Simulation summary

Q: What does rev-vdW-DF2 give for the reaction Cu(acac)* → Cu(CH3C(O)CHC(CH2)O)* + H* on Al-terminated θ-CuAl2(001) (acac: acetylacetonate) (remark: this method missed its lab check; the surface itself rearranges)?
A: The activation barrier from the adsorbed reactant is 1.42 eV.

Task: estimate the r2SCAN + T-matrix and Boltzmann transport result for As_In in In1 P1 (charge state +2, free-carrier scattering neglected, defect concentration 1 × 10²⁰ cm⁻³) (remark: this method missed its lab check on dopants that give free carriers).
Answer: lattice thermal conductivity at 300 K (with only the defect's mass change) 48.2 W/(m K)

Q: What does hybrid DFT (HSE06) give for an interstitial N2 molecule in amorphous InGaZnO4 (cooled at 270 K/ps) (at a site beside a void where it rests at charge 0 as an N2 molecule, with N bonded to In at 2.62 Å, and N bonded to no metal, Fermi level at the conduction band minimum, against N2 gas) (remark: a learned potential made the glass; not checked against measurements; without dispersion; one site in one model)?
A: The formation energy (charge 0) is 0.67 eV.

Q: What does HISS give for amorphous indium gallium zinc oxide (In:Ga:Zn = 2:1:2 in atomic ratio) with interstitial hydrogen (EF = E_CBM, μ = ½E(H2)) (remark: a learned potential made the glass; not checked against measurements)?
A: The standard deviation over sites of the formation energy (charge +1) is 0.27 eV and the standard deviation over sites of the formation energy (charge -1, counting only the hydride at -1) is 0.35 eV.

Q: What does rev-vdW-DF2//r2SCAN+rVV10 give for the reaction HBr(g) → Br(surface) + 1/2 H2(g) on Br-adsorbed Cu(100) (θ = 7.9 Br/nm², initially adsorbate-free surface) (surface area of 1.01 nm² per cell) (remark: r2SCAN+rVV10 missed its lab check)?
A: The mean reaction energy (from zero up to this coverage) is -1.39 eV.

Task: estimate the optB88-vdW//rev-vdW-DF2 result for the reaction CO2* → CO* + O* on Al/Ni-terminated NiAl(110) (remark: the same calculation in rev-vdW-DF2 missed its lab check).
Answer: activation barrier from the adsorbed reactant 0.64 eV and energy of the transition state relative to the gas-phase reactant -0.10 eV

Q: What does DFT (PBEsol) give for H diffusion along the Σ5 (210)[001] symmetric tilt grain boundary in fcc Rh (remark: the same calculation in r2SCAN missed its lab check)?
A: The migration barrier of the interstitial H (along [001]) is 0.40 eV and the migration barrier of the interstitial H (along [1-20]) is 0.50 eV.

Q: What does r2SCAN+rVV10//rev-vdW-DF2 give for the reaction Ru(cymene)* + O* → Ru* + cyclo[C(CH(CH3)2)CH(O)CHC(CH3)CHCH]* on Ru(0001) (cymene: p-cymene) (remark: the same calculation in rev-vdW-DF2 missed its lab check; the saddle is only one stage's, and another may be higher; DFT didn't follow the whole path)?
A: The activation barrier from the separately adsorbed reactants is 2.17 eV.

Task: estimate the DFT (r2SCAN) result for a Ga atom (bonded to 4 O; 3.88 Å from the defect) at interstitial H (charge -1; as a hydroxyl; nearest metals Zn at 2.5 Å, Ga at 2.5 Å, Ga at 2.6 Å, Ga at 2.8 Å and Ga at 3.2 Å) in amorphous phase of In-Ga-Zn-O with 2:3:1 cation stoichiometry (remark: such values missed their lab check; a learned potential made the glass; metals trap two of the electrons, and in HSE06 such forms are almost never as stable as charge +1).
Answer: quadrupole coupling C_Q of ⁷¹Ga -17.7 MHz and field-gradient asymmetry η 0.19

Task: estimate the ωB97M(2)//PBE0-D3(BJ) result for the gas-phase reaction Ru(Me-amd)2(CO)2 → RuH(Me-amd)(CO)2 + CH3NC(CH3)NCH2 (Me-amd: N,N'-dimethylacetamidinate) (remark: the same calculation in ωB97M-V missed its lab check on main-group barriers; the saddle lies below the separated products; a bond opens before this saddle, over an unknown barrier).
Answer: activation enthalpy at 298 K (one step) 124.9 kJ/mol

Q: What does hybrid DFT (HSE06) give for orthorhombic P1 V1 Zr1 (space group #62) (r²SCAN meta-GGA geometry, axes labelled c, a, b from longest to shortest)?
A: The ballistic conductance per area (across the (001) plane) is 0.294 ×10¹⁵ S/m², the ballistic conductance per area (across the (100) plane) is 0.296 ×10¹⁵ S/m², the ballistic conductance per area (across the (010) plane) is 0.269 ×10¹⁵ S/m², the ballistic conductance per area (across the (110) plane) is 0.270 ×10¹⁵ S/m², the ballistic conductance per area (across the (101) plane) is 0.297 ×10¹⁵ S/m² and the ballistic conductance per area (across the (011) plane) is 0.270 ×10¹⁵ S/m².

Task: estimate the r2SCAN+rVV10 result for H2 adsorbed on a-SiO2 (4.1 OH/nm²) bearing O-MoO2Br* from O-H* + MoO2Br2 → O-MoO2Br* + HBr (A = 1.45 nm² per cell) (remark: not checked against measurements; one patch of a glass that a learned potential made; the slab has a lower form).
Answer: molecular adsorption energy (negative if bound) -0.13 eV